First-principles data

HgZn3Se2Te2 [Pmm2], -0.5% biaxial strain in the (001) plane by PET-OMat-S (machine-learned potential) -> volume 28.1 Å³/atom